First-principles data

Compound, Symmetry, System, Method, DOS within ~0.2 eV of EF [states/eV per atom]
Hf2CSi, Pmn2_1, "(100)-oriented surface, slab thickness = 6.4 Å", DFT (PBEsol), 0.391
KZn2Ga2, P4/nmm, -, DFT-LDA, 0.431